First-principles data

Task: estimate the HSE06+D3(BJ)//r2SCAN+rVV10 result for a 4-atom Al cluster on monolayer h-BN (lowest form found, unreacted with the surface) (remark: the same calculation in r2SCAN+rVV10 missed its lab check).
Answer: −E<sub>form</sub> per atom of the adsorbed cluster, relative to isolated adatoms (positive = stable) 1.29 eV, cohesive energy per atom of the adsorbed cluster, including its bonding to the surface, vs. free atoms (positive = bound) 1.71 eV and binding energy relative to separate adsorbed clusters of 2 and 2 atoms (positive if bound) 2.13 eV

Q: What does r2SCAN+rVV10 give for a 4-atom Mn cluster on α-cristobalite SiO2(101) with 4.9 single silanols per nm² (lowest form found, unreacted with the surface) (remark: this method missed its lab check; rests on an intact structure that is metastable against reacting with the surface; its magnetic state differs between methods)?
A: The −E<sub>form</sub> per atom of the adsorbed cluster, relative to isolated adatoms (positive = stable) is 0.87 eV, the energy required to detach a single atom from the cluster onto the bare surface as an isolated adatom is 1.76 eV, the cohesive energy per atom of the adsorbed cluster, including its bonding to the surface, vs. free atoms (positive = bound) is 1.30 eV and the binding energy relative to separate adsorbed clusters of 2 and 2 atoms (positive if bound) is 2.38 eV.

Task: estimate the DFT (PBEsol) result for a 6-atom Au cluster on TiN(111), with a full layer of NH in the places of the next N (lowest form found, unreacted with the surface) (remark: the same calculation in r2SCAN+rVV10 missed its lab check; a larger cell may hold a lower, longer shape; an idealized termination).
Answer: −E<sub>form</sub> per atom of the adsorbed cluster, relative to isolated adatoms (positive = stable) 0.72 eV, energy required to detach a single atom from the cluster onto the bare surface as an isolated adatom 1.14 eV, energy per atom relative to the bulk metal 1.29 eV, cohesive energy per atom of the adsorbed cluster, including its bonding to the surface, vs. free atoms (positive = bound) 2.44 eV, binding energy relative to separate adsorbed clusters of 4 and 2 atoms (positive if bound) 1.37 eV and binding energy relative to separate adsorbed clusters of 3 and 3 atoms (positive if bound) 1.19 eV

Task: estimate the RPBE result for Ir cluster with 4 atoms on Rh(111) (lowest-energy structure found, unreacted with the surface) (remark: the same calculation in r2SCAN+rVV10 missed its lab check).
Answer: −E<sub>form</sub> per atom of the adsorbed cluster, relative to isolated adatoms (positive = stable) 0.81 eV, energy required to detach a single atom from the cluster onto the bare surface as an isolated adatom 1.08 eV, energy per atom relative to the bulk metal 1.28 eV, cohesive energy per atom of the adsorbed cluster, including its bonding to the surface, vs. free atoms (positive = bound) 5.25 eV and binding energy relative to separate adsorbed clusters of 2 and 2 atoms (positive if bound) 1.52 eV

Q: What does DFT (PBEsol) give for a 4-atom Ir cluster on β-Si3N4(10-10) with 4.5 NH2 and 4.5 NH per nm² (lowest form found, unreacted with the surface) (remark: the same calculation in r2SCAN+rVV10 missed its lab check; an atom lies within the surface; may include a change of the surface itself; rests on an intact structure that is metastable against reacting with the surface)?
A: The −E<sub>form</sub> per atom of the adsorbed cluster, relative to isolated adatoms (positive = stable) is 1.90 eV and the energy required to detach a single atom from the cluster onto the bare surface as an isolated adatom is 3.31 eV.

Task: estimate the r2SCAN+rVV10 result for the α-Al<sub>2</sub>O<sub>3</sub>(0001)-supported Al_5 cluster (bare support) (lowest-energy structure found, unreacted with the surface) (remark: this method missed its lab check).
Answer: −E<sub>form</sub> per atom of the adsorbed cluster, relative to isolated adatoms (positive = stable) 0.41 eV, energy required to detach a single atom from the cluster onto the bare surface as an isolated adatom 0.88 eV, energy per atom relative to the bulk metal 0.44 eV, cohesive energy per atom of the adsorbed cluster, including its bonding to the surface, vs. free atoms (positive = bound) 3.29 eV and binding energy relative to separate adsorbed clusters of 3 and 2 atoms (positive if bound) 1.66 eV

Q: What does DFT (PBEsol) give for a 6-atom Ir cluster on Cu(111) (lowest form found, unreacted with the surface) (remark: the same calculation in r2SCAN+rVV10 missed its lab check; a larger cell may hold a lower, longer shape)?
A: The −E<sub>form</sub> per atom of the adsorbed cluster, relative to isolated adatoms (positive = stable) is 1.81 eV, the energy required to detach a single atom from the cluster onto the bare surface as an isolated adatom is 2.94 eV, the energy per atom relative to the bulk metal is 1.67 eV, the cohesive energy per atom of the adsorbed cluster, including its bonding to the surface, vs. free atoms (positive = bound) is 6.71 eV, the binding energy relative to separate adsorbed clusters of 4 and 2 atoms (positive if bound) is 3.34 eV and the binding energy relative to separate adsorbed clusters of 3 and 3 atoms (positive if bound) is 3.90 eV.

Q: What does r2SCAN+rVV10 give for an adsorbed ruthenium cluster of 3 atoms on clean InP(110) (lowest energy found, reactions with the surface allowed) (remark: this method missed its lab check; an atom lies within the surface; it reacts with the surface, and a lower structure may well be missing)?
A: The −E<sub>form</sub> per atom of the adsorbed cluster, relative to isolated adatoms (positive = stable) is 1.29 eV, the energy per atom relative to the bulk metal is 1.16 eV and the cohesive energy per atom of the adsorbed cluster, including its bonding to the surface, vs. free atoms (positive = bound) is 5.51 eV.

Task: estimate the DFT (PBEsol) result for a 4-atom Pt cluster adsorbed on Si(111) whose top Si atoms each carry one CH<sub>3</sub> (lowest-energy structure found, unreacted with the surface) (remark: the same calculation in r2SCAN+rVV10 missed its lab check; includes a reaction with the surface; rests on an intact structure that is metastable against reacting with the surface).
Answer: −E<sub>form</sub> per atom of the adsorbed cluster, relative to isolated adatoms (positive = stable) -0.91 eV

Task: estimate the r2SCAN+rVV10 result for a cluster of 5 Sb atoms on a MoS<sub>2</sub> monolayer (lowest-energy structure found, unreacted with the surface) (remark: this method missed its lab check).
Answer: −E<sub>form</sub> per atom of the adsorbed cluster, relative to isolated adatoms (positive = stable) 1.99 eV, energy required to detach a single atom from the cluster onto the bare surface as an isolated adatom 1.39 eV, cohesive energy per atom of the adsorbed cluster, including its bonding to the surface, vs. free atoms (positive = bound) 2.26 eV and binding energy relative to separate adsorbed clusters of 3 and 2 atoms (positive if bound) 2.32 eV

Task: estimate the RPBE result for an adsorbed platinum cluster of 3 atoms on clean TaC(100) (lowest-energy structure found, unreacted with the surface) (remark: the same calculation in r2SCAN+rVV10 missed its lab check).
Answer: −E<sub>form</sub> per atom of the adsorbed cluster, relative to isolated adatoms (positive = stable) 0.34 eV, energy required to detach a single atom from the cluster onto the bare surface as an isolated adatom 0.52 eV, energy per atom relative to the bulk metal 0.34 eV and cohesive energy per atom of the adsorbed cluster, including its bonding to the surface, vs. free atoms (positive = bound) 4.49 eV

Task: estimate the RPBE result for a supported cluster of 4 tungsten atoms on bare β-Mo<sub>2</sub>N(001) (lowest-energy structure found, unreacted with the surface) (remark: the same calculation in r2SCAN+rVV10 missed its lab check; rests on an intact structure that is metastable against reacting with the surface).
Answer: −E<sub>form</sub> per atom of the adsorbed cluster, relative to isolated adatoms (positive = stable) 0.97 eV, energy required to detach a single atom from the cluster onto the bare surface as an isolated adatom 1.94 eV, energy per atom relative to the bulk metal 1.98 eV, cohesive energy per atom of the adsorbed cluster, including its bonding to the surface, vs. free atoms (positive = bound) 5.68 eV and binding energy relative to separate adsorbed clusters of 2 and 2 atoms (positive if bound) 2.48 eV

Task: estimate the rev-vdW-DF2 result for a 3-atom Cu cluster on chlorinated monoclinic HfO2(-111), with 2.3 terminal Cl and 6.9 bridging Cl per nm² (lowest energy found, reactions with the surface allowed) (remark: the same calculation in r2SCAN+rVV10 missed its lab check; it reacts with the surface, and a lower structure may well be missing; the program warned about an electronic state).
Answer: −E<sub>form</sub> per atom of the adsorbed cluster, relative to isolated adatoms (positive = stable) 0.52 eV, energy per atom relative to the bulk metal 1.38 eV and cohesive energy per atom of the adsorbed cluster, including its bonding to the surface, vs. free atoms (positive = bound) 2.21 eV

Q: What does DFT (PBEsol) give for Mo_4 on bare β-Mo<sub>2</sub>N-type tetragonal W<sub>2</sub>N(001) (lowest-energy structure found, unreacted with the surface) (remark: the same calculation in r2SCAN+rVV10 missed its lab check; rests on an intact structure that is metastable against reacting with the surface; the surface is metastable, as it has a lower form)?
A: The −E<sub>form</sub> per atom of the adsorbed cluster, relative to isolated adatoms (positive = stable) is 0.71 eV, the energy required to detach a single atom from the cluster onto the bare surface as an isolated adatom is 1.28 eV, the energy per atom relative to the bulk metal is 1.16 eV, the cohesive energy per atom of the adsorbed cluster, including its bonding to the surface, vs. free atoms (positive = bound) is 5.96 eV and the binding energy relative to separate adsorbed clusters of 2 and 2 atoms (positive if bound) is 2.05 eV.

Task: estimate the RPBE result for Pt cluster with 3 atoms on W(110) (lowest-energy structure found, unreacted with the surface) (remark: the same calculation in r2SCAN+rVV10 missed its lab check).
Answer: −E<sub>form</sub> per atom of the adsorbed cluster, relative to isolated adatoms (positive = stable) 0.02 eV, energy required to detach a single atom from the cluster onto the bare surface as an isolated adatom 0.10 eV, energy per atom relative to the bulk metal -1.08 eV and cohesive energy per atom of the adsorbed cluster, including its bonding to the surface, vs. free atoms (positive = bound) 5.91 eV

Task: estimate the r2SCAN+rVV10 result for Au cluster with 4 atoms on Co(0001) (lowest-energy structure found, unreacted with the surface) (remark: this method missed its lab check; a larger cell may hold a lower, longer shape).
Answer: −E<sub>form</sub> per atom of the adsorbed cluster, relative to isolated adatoms (positive = stable) 0.11 eV, energy required to detach a single atom from the cluster onto the bare surface as an isolated adatom 0.08 eV, energy per atom relative to the bulk metal 0.10 eV, cohesive energy per atom of the adsorbed cluster, including its bonding to the surface, vs. free atoms (positive = bound) 3.72 eV and binding energy relative to separate adsorbed clusters of 2 and 2 atoms (positive if bound) 0.26 eV